Computed values

| crystal | symmetry | system | theory | mean electron effective mass [m_e] |
|---|---|---|---|---|
| CO2 | P42/mnm | at 2 GPa | PBEsol+D3(BJ) | 0.88 |
| LaCN2Cl | P21/m | -1.2% biaxial strain in the (001) plane | DFT (PBEsol) | 1.55 |